Compound & Theory & Remark & ΔE (surface-bond-breaking vs lowest-energy intact configuration) [eV] \\
\hline
a 2-atom Co cluster on α-cristobalite SiO2(101) with 4.9 Cl per nm² & r2SCAN+rVV10 & this method missed its lab check; reactions weren't searched for, so a lower one may exist & -2.16 \\